With WC, we obtain for the (010) surface of GaAl4P4As (Cm) (3.9 Å film) an electron affinity (EA) of 3.60 eV.
Calculations on the (10-10) facet of BiInCs2I6 (R-3, No. 148) (film thickness 5.1 Å) with DFT (PBEsol) yield an electron affinity (EA) of 3.94 eV.
With MS-B86bl, we obtain for the (001) surface of SrGeSe3 (C2/m) (9.4 Å film) an electron affinity (EA) of 3.13 eV.
With DFT (r2SCAN), we obtain for a 2D slab of ordered Sn0.5Ge0.5Se2 (C2/c, No. 15) (1-layer slab) an electron affinity (EA) of 5.46 eV.
With DFT (PBEsol), we obtain for the (110) facet of CsCl-type CsH (Pm-3m, No. 221) (film thickness 10.5 Å) (remark: doubtful: the cell, or its vacuum, may be too small for this result) an electron affinity (EA) of 0.72 eV.
With HISS+SOC, we obtain for the (11-20) surface of MgCd2S2Te (P3m1) (10.6 Å film) an electron affinity (EA) of 3.59 eV.
With DFT (PBEsol), we obtain for the (110) surface of Lu2Ge2O7 (C2/m) (10.7 Å film) an electron affinity (EA) of 3.35 eV.
With hybrid DFT (HSE06), we obtain for the (001) surface of Na3Ca2BiO6 (Fddd) (14.9 Å film) an electron affinity (EA) of 1.92 eV.
With hybrid DFT (HSE06), we obtain for a sheet of ZrI2 an electron affinity (EA) of 3.62 eV.
With DFT (r2SCAN), we obtain for the (100) facet of MgSO4 (I41/amd, No. 141) (film thickness 9.9 Å) an electron affinity (EA) of 1.91 eV.
With mBEEF, we obtain for a sheet of Zr2SSe3 (Pmn21) (4 layers) (remark: doubtful) an electron affinity (EA) of 5.32 eV.
Calculations on a 2D slab of ordered In0.75Ga0.25Se with hybrid DFT (HSE06) (remark: doubtful) yield an electron affinity (EA) of 4.10 eV.
Calculations on the (110) surface of Ga2SiS (I-42d) (9.8 Å film) with DFT (PBEsol) yield an electron affinity (EA) of 4.36 eV.
Calculations on a 2D slab of Sn4ZrS10 (C2/m, No. 12) (1-layer slab) with DFT (LDA) yield an electron affinity (EA) of 5.96 eV.
With DFT (r2SCAN), we obtain for a (001) film of BaMgS2 (about 9 Å thick (on the ordered crystal's own axes), with Ca for the outermost Ba) an electron affinity (EA) of 2.51 eV.
Calculations on the (10-10) facet of SrSiV2O8 (P-3, No. 147) (film thickness 4.6 Å) with DFT (r2SCAN) yield an electron affinity (EA) of 5.23 eV.
Calculations on the (010) facet of NbAgCs2S4 (Fddd, No. 70) (film thickness 10.6 Å) with DFT (r2SCAN) yield an electron affinity (EA) of 3.14 eV.
Calculations on the (110) facet of half-Heusler PdZrGe (film thickness 4.3 Å) with LAK yield an electron affinity (EA) of 3.64 eV.
With HSE12s, we obtain for the (11-20) facet of LaSF (P-6m2, No. 187) (film thickness 12.3 Å) an electron affinity (EA) of 2.99 eV.
Calculations on the (001) facet of Bi2O2Se (C2/c, No. 15) (film thickness 8.6 Å) with HISS yield an electron affinity (EA) of 3.64 eV.
Calculations on the (11-20) facet of ordered Mg0.4Cd0.6S0.2Te0.8 (R3m, No. 160) (film thickness 6.7 Å) with hybrid DFT (HSE06) yield an electron affinity (EA) of 3.31 eV.
With N12-SX, we obtain for the (110) surface of RbLiO (Pnma) (9.2 Å film) an electron affinity (EA) of 0.98 eV.
Calculations on the (001) facet of scheelite-type VTmO4 (film thickness 5.5 Å) with N12 yield an electron affinity (EA) of 7.03 eV.
With HSE06+D3(BJ), we obtain for a sheet of PtSn2Nb2S10 (Cm) (1 layer) an electron affinity (EA) of 5.61 eV.
With sX-LDA, we obtain for the (10-10) surface of ThNF (R-3m) (3.4 Å film) an electron affinity (EA) of 3.76 eV.
Calculations on the (11-20) facet of ordered Ga0.8Al0.2P0.6As0.4 (R3m, No. 160) (film thickness 5.9 Å) with HISS+SOC yield an electron affinity (EA) of 4.78 eV.
With TASK, we obtain for the (010) facet of Be2MgSe3 (Cc, No. 9) (film thickness 5.8 Å) an electron affinity (EA) of 2.11 eV.
With hybrid DFT (HSE06), we obtain for the (110) facet of CdBeSe2 (I-42d, No. 122) (film thickness 8.0 Å) an electron affinity (EA) of 3.33 eV.
Calculations on the (010) surface of RbLiCdS2 (C2/m) (6.3 Å film) with DFT (PBEsol) yield an electron affinity (EA) of 3.13 eV.
Calculations on the (100) facet of AgLaO (P4/nmm, No. 129) (film thickness 10.0 Å) with DFT (LDA) yield an electron affinity (EA) of 2.63 eV.
With hybrid DFT (HSE06), we obtain for a 2D slab of CoC4N2H4Cl2 an electron affinity (EA) of 3.61 eV.
Calculations on the (110) facet of TlLiSe2 (I-42d, No. 122) (film thickness 10.5 Å) with hybrid DFT (HSE06) yield an electron affinity (EA) of 4.43 eV.